DFT results

[r2SCAN+U] CsPuF4 [Pnma, no. 62]: magnetic moment on the plutonium atom = 4.38 μ_B
[r2SCAN] Ag2CuGaF6 [P21/c, no. 14]: magnetic moment on the copper atom = 0.12 μ_B
[r2SCAN+rVV10] EuCd2Sb2 [P-3m1, no. 164]: magnetic moment on the europium atom = 6.90 μ_B
[r2SCAN] Ni12RhGa3 [P4/mmm, no. 123]: magnetic moment on the rhodium atom = 0.90 μ_B